Computed values

orthorhombic Rh2CaB2 [Fddd, no. 70], r²SCAN geometry, a < b < c setting; HSE; (ρ₀λ)_a, constant mean free path: 41.7 ×10⁻¹⁶ Ω m²; b-axis ρ₀λ figure of merit in the constant-mean-free-path approximation: 38.2 ×10⁻¹⁶ Ω m²; resistivity–mean free path product for transport along c, constant-λ approximation: 83.5 ×10⁻¹⁶ Ω m²; ρλ (constant λ, from direction-averaged σ): 48.3 ×10⁻¹⁶ Ω m²
cubic Laves phase Pt2Na, DFT-r2SCAN optimised crystal structure; r²SCAN; ρ₀λ figure of merit in the constant-mean-free-path approximation: 13.1 ×10⁻¹⁶ Ω m²
B2 IrSc, DFT-r2SCAN optimised crystal structure; HSE; ρ₀λ figure of merit in the constant-mean-free-path approximation: 42.2 ×10⁻¹⁶ Ω m²
hexagonal Rh5Y [P6/mmm, no. 191], DFT-r2SCAN optimised crystal structure; LAK; (ρ₀λ)_a, constant mean free path: 8.73 ×10⁻¹⁶ Ω m²; resistivity–mean free path product for transport along c, constant-λ approximation: 5.45 ×10⁻¹⁶ Ω m²; ρλ (constant λ, from direction-averaged σ): 7.27 ×10⁻¹⁶ Ω m²
hexagonal Y5Ge3C [P6_3/mcm, no. 193], DFT-r2SCAN optimised crystal structure; GGA-PBEsol; (ρ₀λ)_a, constant mean free path: 58.1 ×10⁻¹⁶ Ω m²; resistivity–mean free path product for transport along c, constant-λ approximation: 13.1 ×10⁻¹⁶ Ω m²; ρλ (constant λ, from direction-averaged σ): 27.0 ×10⁻¹⁶ Ω m²
tetragonal Ni2ZrSi2 [I4/mmm, no. 139], DFT-r2SCAN optimised crystal structure; GGA-PBEsol; (ρ₀λ)_a, constant mean free path: 11.5 ×10⁻¹⁶ Ω m²; resistivity–mean free path product for transport along c, constant-λ approximation: 7.27 ×10⁻¹⁶ Ω m²; ρλ (constant λ, from direction-averaged σ): 9.64 ×10⁻¹⁶ Ω m²
rock-salt LaTe [Fm-3m], r2SCAN structure; r²SCAN (remark: without dispersion, so weakly bound layers or chains may lie too far apart); ρ₀λ figure of merit in the constant-mean-free-path approximation: 14.1 ×10⁻¹⁶ Ω m²
hexagonal Sn3Pt2 [P6_3/mmc, no. 194], DFT-r2SCAN optimised crystal structure; LAK; (ρ₀λ)_a, constant mean free path: 12.4 ×10⁻¹⁶ Ω m²; resistivity–mean free path product for transport along c, constant-λ approximation: 29.7 ×10⁻¹⁶ Ω m²; ρλ (constant λ, from direction-averaged σ): 15.4 ×10⁻¹⁶ Ω m²